{"compound": "Mn6Fe4CoGe", "space_group": "No. 38", "method": "r2SCAN meta-GGA", "remark": "doubtful: it includes the strain energy of another functional's geometry", "energy of mixing from Mn6Co5Ge and Mn6Fe5Ge in the Cmmm structure [meV/atom]": 5.893}